formula, space group, case, method, remark, result
Fe3Sn, R-3m, -, DFT (r2SCAN), -, formation energy per atom 0.07 eV atom⁻¹
Li3Ir8Ge5, "Pm-3m, #221", -, "a learned potential, on slabs that it relaxed and DFT didn't", -, "average surface energy of the equilibrium crystal shape from slabs relaxed with a machine-learned potential rather than DFT 1.83 J/m2; surface area share of the dominant form in the equilibrium morphology (slabs relaxed by ML potential, not DFT) 71 %; Wulff shape flatness (MLIP-relaxed slabs, no DFT relaxation) 1; elongation of the Wulff construction from slabs optimized with a machine learning interatomic potential but not with DFT 1; equilibrium morphology sphericity (slabs optimised by ML potential, not by DFT) 0.95"
SrInGe4N7, "P31c, #159", spin-unpolarized, DFT (r2SCAN), -, computed smallest direct gap 2.29 eV
LiY(CN2)2, "Pbcn, #60", -, hybrid DFT (HSE06), -, computed smallest direct gap 4.78 eV; computed fundamental gap including spin–orbit effects 4.68 eV
Ag2CdSiO4, "Pc, #7", (110) facet, r2SCAN+rVV10, may be polar, surface energy γ 0.84 J/m2
PtSbAs, "Pca21, #29", -, r2SCAN+rVV10, -, incompressibility 138 GPa
LiAlSnF8, "P-1, #2", -, hybrid DFT (HSE06), -, computed smallest direct gap 7.16 eV
Mg3W2TeO12, "P2/c, #13", "neutral missing O atom, O-rich limit", hybrid DFT (HSE06), -, E_f 2.28 eV
MgCdAs4, "F222, #22", (102) facet, DFT (r2SCAN), may be polar, surface energy γ 0.64 J/m2
GdAg14Cd6InSn6Te14Se14, "P1, #1", -, r2SCAN+rVV10, -, incompressibility 42 GPa
SnNb2O6, R3, -, DFT (r2SCAN), -, G 15 GPa; elastic modulus 40 GPa
NaLiHfZr3N6, P3112, (2-1-13) surface, DFT-PBEsol, -, surface energy γ 1.35 J/m2
TaW6N8, P63/mmc, -, DFT (r2SCAN), -, magnetic moment per atom 0.00 Bohr magnetons per atom
Pd2GeIrTe2, "Pnma, #62", -, DFT (r2SCAN), -, formation energy per atom -0.31 eV atom⁻¹
Nb4N5, "Immm, #71", -, DFT (r2SCAN), -, magnetic moment per atom 0.00 Bohr magnetons per atom
LaTa2Ru3, P4/mmm, -, DFT (r2SCAN), -, G 74 GPa; elastic modulus 194 GPa
Tl2AgAlF6, "Fm-3m, #225", -, hybrid DFT (HSE06), -, average volume per atom 15.9 Å³ per atom
pentalithium aluminate, "Pmmn, #59", (201) facet, DFT (r2SCAN), -, surface energy γ 1.11 J/m2
HfTi2Hg4, I4mm, "(001) surface, slab: large", DFT (r2SCAN), -, ΔE_H* (r2SCAN) 0.31 eV; energy of adsorption of OH (r²SCAN meta-GGA) 0.29 eV; r²SCAN adsorption energy difference ΔE_H − ΔE_OH 0.02 eV
Pd4Au3Bi, "I4/mmm, #139", -, r2SCAN+rVV10, -, formation energy per atom -0.17 eV atom⁻¹
Ti4Sn15IrO39F, "P1, #1", -, r2SCANh, -, computed band-gap energy 1.68 eV
MgNiO3, R-3, -, r2SCAN+U, -, average volume per atom 9.3 Å³ per atom
Pb2O3, P-31m, -, hybrid DFT (HSE06), -, computed smallest direct gap 3.21 eV
La6Ga2Ge, P-62m, (21-30) surface, DFT (r2SCAN), -, surface energy γ 0.90 J/m2